hybrid DFT (HSE06) gives a neutral palladium monovacancy (V<sub>Pd</sub>) in NbPd<sub>4</sub> [I4/m] (supercell of 40 atoms, under niobium-rich conditions) (remark: doubtful: it includes the strain energy of another functional's geometry) a formation enthalpy of 1.3 eV.

DFT-PBEsol predicts that a neutral aluminum antisite on the cobalt site (Al<sub>Co</sub>) in CoCuAl<sub>2</sub> [Fm-3m] (32-atom simulation cell, with respect to the elemental phases) has a formation enthalpy of 1.6 eV.

DFT (r2SCAN) predicts that a neutral iron monovacancy (V<sub>Fe</sub>) in FeCoHfSi<sub>2</sub> [I-4m2] (25-atom simulation cell, with respect to the elemental phases) has a formation enthalpy of 0.7 eV.

DFT (r2SCAN) gives a neutral nickel monovacancy (V<sub>Ni</sub>) in YNiZnSi<sub>2</sub> [I-4m2] (25-atom simulation cell, with respect to the elemental phases) a formation enthalpy of 1.8 eV.

DFT-PBEsol predicts that a neutral magnesium antisite on the zinc site (Mg<sub>Zn</sub>) in Mg<sub>5</sub>Zn [R32] (supercell of 48 atoms, under zinc-rich conditions) has a formation enthalpy of 0.0 eV.

DFT-PBEsol gives a neutral oxygen monovacancy (V<sub>O</sub>) (3-fold site) in NaAgN<sub>2</sub>O<sub>4</sub> [Fdd2] (32-atom simulation cell, with respect to the elemental phases) a formation enthalpy of 2.7 eV.

hybrid DFT (HSE06) gives a neutral Ba vacancy (5-fold site) in Ba2S [P4/nmm] (24-atom cell, S-rich) (remark: doubtful: it includes the strain energy of another functional's geometry) a formation enthalpy of -0.4 eV.

hybrid DFT (HSE06) predicts that a neutral palladium monovacancy (V<sub>Pd</sub>) (next to 6 Pd and 6 Pt) in Pt<sub>4</sub>Pd<sub>3</sub> [Immm] (supercell of 35 atoms, under palladium-rich conditions) (remark: doubtful: it includes the strain energy of another functional's geometry) has a formation enthalpy of 1.2 eV.

DFT-PBEsol predicts that a neutral antimony monovacancy (V<sub>Sb</sub>) (site 2 of 3) in CdSb<sub>6</sub>S<sub>8</sub>I<sub>4</sub> [P-1] (38-atom simulation cell, with respect to the elemental phases) (remark: doubtful: this method may have relaxed the cell to another structure than the given one) has a formation enthalpy of 2.5 eV.

optPBE-vdW gives a neutral cobalt antisite on the germanium site (Co<sub>Ge</sub>) (site 3 of 3) in Co<sub>8</sub>Ge<sub>5</sub>Si<sub>3</sub> [R3] (32-atom simulation cell, with respect to the elemental phases) (remark: doubtful: it includes the strain energy of another functional's geometry) a formation enthalpy of 0.8 eV.

MACE-MPA-0 (machine-learned potential) predicts that a neutral Rh vacancy in La2Rh3Au [R-3m] (24-atom cell, from the pure elements) has a formation enthalpy of 1.7 eV.

DFT (r2SCAN) predicts that a neutral Cd-on-Zn antisite (site 3 of 5) in Cd3Zn5S5Se3 [Cm] (32-atom cell, from the pure elements) has a formation enthalpy of 0.3 eV.